DFT results

| crystal | space group | method | DOS within ~0.4 eV of E$_F$ [states/eV per atom] |
|---|---|---|---|
| RuSi$_2$ | Fm$\bar{3}$m | DFT (r2SCAN) | 0.587 |